Simulation summary

With DFT (PBE), we obtain for a (001) slab of CsLiIr4Si3 (space group P4/mmm) a γ_surf of 0.28 J m-2. With r2SCAN meta-GGA, we obtain for a (0001) slab of Li2Lu2Cu2P3 (space group P-3m1) a γ_surf of 0.50 J m-2. With r2SCAN meta-GGA, we obtain for a (100) slab of CaAuPb (space group Pnma) a γ_surf of 0.73 J m-2. With r2SCAN+rVV10, we obtain for a (111) slab of BaAcTl2 (space group Fm-3m) a γ_surf of 0.73 J m-2. With r2SCAN+rVV10, we obtain for a (001) slab of BaPH (space group P21/m) a γ_surf of 0.43 J m-2. With r2SCAN+rVV10, we obtain for a (100) slab of half-Heusler TiRhSb (remark: may be polar) a γ_surf of 2.19 J m-2. With r2SCAN meta-GGA, we obtain for a (331) slab of L21 Ni2ZrAl (non-spin-polarized) a γ_surf of 2.00 J m-2. With DFT (PBE), we obtain for the (110) surface of VNi (space group P4/mmm) (no spin) a γ_surf of 2.61 J m-2. Calculations on a (110) slab of cubic antiperovskite Ba3SbN (differently terminated) with DFT (PBE) yield a γ_surf of 0.78 J m-2. Calculations on a (011) slab of Nb3Os2CuSn3 (space group Imm2) with r2SCAN meta-GGA (remark: may be polar) yield a γ_surf of 2.08 J m-2. With r2SCAN meta-GGA, we obtain for a (10-14) slab of LuScN2 (space group R-3m) a γ_surf of 1.32 J m-2. With r2SCAN+rVV10, we obtain for a (100) slab of SbO(PO4) (space group C2/c) a γ_surf of 1.33 J m-2. With r2SCAN meta-GGA, we obtain for the (110) surface of PaIr3 (space group Pm-3m) a γ_surf of 2.56 J m-2. With r2SCAN meta-GGA, we obtain for a (10-10) slab of ScBe5 (space group P6/mmm) a γ_surf of 2.29 J m-2. With r2SCAN meta-GGA, we obtain for a (001) slab of ThRu2Si2 (space group I4/mmm) (differently terminated) a γ_surf of 1.78 J m-2. Calculations on a (331) slab of LaIr (space group Fm-3m) with DFT (PBE) (remark: perhaps lowered by a distortion) yield a γ_surf of 0.58 J m-2. Calculations on the (110) surface of AcSi2P2N7 (space group Pmn21) with r2SCAN meta-GGA yield a γ_surf of 2.07 J m-2. Calculations on a (011) slab of Tm2AlSi2 (space group Immm) with r2SCAN meta-GGA yield a γ_surf of 1.31 J m-2. Calculations on the (101) surface of BaSm2PdO5 (space group P4/mbm) with r2SCAN meta-GGA yield a γ_surf of 1.32 J m-2. With r2SCAN+rVV10, we obtain for the (11-20) surface of TlCl3 (space group P-62c) a γ_surf of 0.29 J m-2. With r2SCAN meta-GGA, we obtain for a (010) slab of Mg3Cu2Sb3 (space group Imm2) a γ_surf of 0.73 J m-2. Calculations on a (001) slab of WSe3Cl (space group P-1) with r2SCAN+rVV10 yield a γ_surf of 0.15 J m-2. Calculations on a (110) slab of Th2RhC2 (space group I4/mmm) with r2SCAN meta-GGA yield a γ_surf of 1.13 J m-2. Calculations on a (120) slab of RhSbS (space group Pmn21) with r2SCAN+rVV10 yield a γ_surf of 1.33 J m-2. With r2SCAN+rVV10, we obtain for a (110) slab of Cs2PbO2 (space group P21/c) a γ_surf of 0.36 J m-2. With r2SCAN+rVV10, we obtain for a (111) slab of PbInCl7 (space group C2/m) a γ_surf of 0.20 J m-2. Calculations on the (001) surface of Zr2Si2AsTe (space group P4/nmm) with r2SCAN meta-GGA yield a γ_surf of 0.07 J m-2. With r2SCAN meta-GGA, we obtain for the (10-13) surface of AcPdGe (space group P63/mmc) a γ_surf of 1.06 J m-2. Calculations on a (10-11) slab of La2Be3Si (space group P6/mmm) with r2SCAN meta-GGA yield a γ_surf of 1.13 J m-2. With r2SCAN+rVV10, we obtain for a (101) slab of KH4F5 (space group P4/nbm) a γ_surf of 0.25 J m-2. With r2SCAN meta-GGA, we obtain for the (100) surface of TaO(AsO4) (space group Pnma) a γ_surf of 1.11 J m-2. With r2SCAN+rVV10, we obtain for a (10-17) slab of LiTlO2 (space group R-3m) a γ_surf of 0.77 J m-2.